Calculated properties

formula & symmetry & system & functional & total magnetic moment per atom [μ_B/atom] \\
\hline
VPtS3Se & Pm, no. 6 & on the lattice of SnPtS3Se & DFT (LDA) & 0.2 \\
MnRh2Ga & Fm-3m & - & DFT (PBEsol) & 1.0 \\